Crystal; Symmetry; Method; Remark; Bulk modulus [GPa]
In2ZrC; P63/mmc; PET-OMAD-S (machine-learned potential); doubtful: it relaxed to a cell whose proportions differ from the given one's by over 8%; 104